formula & method & result \\
\hline
I41md NbAs(101) on P63/mmc MoTe2(0001) & r2SCAN+rVV10 & minimum interfacial distance 3.03 Å; interface dipole 0.25 eV \\
VNi2Ga/SiGe (110) metal-semiconductor junction & DFT-r2SCAN & interfacial energy 0.56 J/m² \\
Ru in Ag & DFT-r2SCAN & dγ_SF/dc 5.154 mJ/m² per at.%; SFE of the pure metal 18.212 mJ/m²; lattice volume expansion per solute atom -2.794 Å^3 \\
film of orthorhombic GeS (100) on monoclinic HgCdO2 (100) & r2SCAN+rVV10 & interface separation energy 0.66 J/m²; minimum interfacial distance 1.98 Å; interface dipole -0.06 eV \\